SnBr2 (tin bromide) (P42/mnm) / r2SCAN+rVV10 / formation energy from the elements: -0.77 eV/atom; vs measured: SnBr2 (Pnma): formation enthalpy -63.6 kcal/mol, or -0.919 eV/atom (single crystal, 298 K)
Ca2SbF4 (P-3m1) / r2SCAN / formation energy from the elements: -3.60 eV/atom